| Formula | Symmetry | System | Functional | Result |
|---|---|---|---|---|
| Li6TaBiO8 | Fmm2 | -1% axial strain in the [010] direction | HSE06 | first-shell Bi bond distance (max.) 2.185 Å; mean ε_trans 0.244 % |
| ScBi3Ru2O9 | C2/m | pressure: 15 GPa | r2SCAN | first-shell Bi bond distance (max.) 2.967 Å; volume change -8.136 % |